DFT results

At the hybrid DFT (HSE06) level, AuGaSe2 (Cc) shows a calculated direct gap Eg^dir of 2.01 eV.
According to DFT (r2SCAN), CaZnSn (P6_3mc) has a bulk elastic modulus of 52 GPa.
According to r2SCAN+rVV10, Ba4Sb2O (I4mm) has a net magnetic moment μ of 0.0 Bohr magnetons per atom.
According to DFT (r2SCAN), BaSr4 (R-3m) has a ΔHf of 0.0 eV/atom.
At the r2SCAN+D4 level, ZrSiTe (P4/nmm) shows a net magnetic moment μ of 0.0 Bohr magnetons per atom.
According to rev-vdW-DF2, Nd2Cu2Hg (Cmmm) has a volume per atom of 22 Å3/atom.
According to hybrid DFT (HSE06), Pb7SCl12 (R-3) has a calculated direct gap Eg^dir of 3.42 eV and a calculated Eg (with SOC) of 2.92 eV.
According to r2SCAN+rVV10, the (112) surface of Hg4In5Te (C2/m) has a surface energy γ of 0.5 J m-2.
According to HSEsol, BaLa4Ti4O15 (P3c1) has a net magnetic moment μ of 0.0 Bohr magnetons per atom.
According to DFT (r2SCAN), Y3ThN4 (Cmmm) has a volume per atom of 15 Å3/atom.
At the DFT (r2SCAN) level, K2Cd(CO3)2 (R-3m) shows a volume per atom of 13 Å3/atom.
According to HSE06+D3, Sr3La(CN2)2F5 (Cm) has a volume per atom of 14 Å3/atom.
According to hybrid DFT (HSE06), Ga2Si2O7 (C2/c) has a calculated direct gap Eg^dir of 6.06 eV and a calculated Eg (with SOC) of 6.06 eV.
According to r2SCAN+rVV10, chalcopyrite CuAlS2 (I-42d) has a ΔHf of -1.0 eV/atom.
According to DFT (r2SCAN), Zr8Al (I4/mmm) has a r2SCAN electron-phonon resistivity at room temperature in the lowest-resistivity direction, including any SOC correction of 93.63 uOhm cm.
At the hybrid DFT (HSE06) level, CaGa2GeN4 (I-42m) shows a calculated band gap of 2.9 eV.